Computed values

the gas-phase dissociative electron attachment e⁻ + SiH2Br2 → SiH2Br + Br⁻ / B2GP-PLYP-D3(BJ)//ωB97X-D3(BJ) (remark: not checked against measurements) / thermochemical threshold energy at 0 K 0.65 eV
gaseous CHF2CHF, name: 1,2,2-trifluoroethyl radical / ωB97X-D3(BJ) / shortest C-F bond length 1.333 Å / longest C-F bond length 1.375 Å / C-C distance 1.484 Å / shortest C-H bond length 1.084 Å / longest C-H bond length 1.094 Å
non-crystalline HfO2 with 6.7 F atoms per square nanometre, ligand transfer F* + SiCl4 → Cl* + SiFCl3, which hands Cl to a top Hf atom (originally bonded to 5 F and 1 O), surface unit cell of 1.19 nm² / rev-vdW-DF2//r²SCAN+rVV10 (remark: r2SCAN+rVV10 missed its lab check on barriers; one patch of a glass that a learned potential made; the surface is metastable, as it has a lower form) / activation barrier (from the adsorbed state) 0.79 eV / transition-state energy (relative to the separated reactants) 0.30 eV / reverse barrier (from the adsorbed products) 0.68 eV / overall barrier (largest rise from any state to a later one, desorption included) 0.79 eV
fourth transition state in the aqueous cleavage of the Si-O bond of SiF3-OGe(OH)3 (a cluster model of SiGe's oxide) by H3PO4, 3 further explicit waters, etchant at 1 mol/L, associative path; at this point: H transfer / B3LYP-D4/C-PCM / Si-O distance (bond to the leaving group) 1.929 Å / magnitude of the imaginary frequency 483 cm-1